Computed values

At the DFT-HSE06 level, GaO (#44) shows a theoretical VBM–CBM gap of 2.95 eV.

According to DFT-HSE06, Ge2N3H (Cmc21) has a theoretical VBM–CBM gap of 4.56 eV.

At the DFT-HSE06 level, high-temperature cubic RbClO₄ shows a theoretical VBM–CBM gap of 7.24 eV.

According to DFT-r2SCAN, LiTbW2O8 (P1) (remark: 4f levels left out) has a theoretical VBM–CBM gap of 4.34 eV.

According to HSE06+D3, AgTlSe (#62) has a theoretical VBM–CBM gap of 0.82 eV.

At the DFT-r2SCAN level, WAl₂Ba₂O₈ (#100) shows a theoretical VBM–CBM gap of 3.16 eV.

According to DD-r2SCANH, layered perovskite MgK₂F₄ has a theoretical VBM–CBM gap of 12.75 eV.

According to DFT-HSE06, IrSeBr (#59) has a theoretical VBM–CBM gap of 0.63 eV.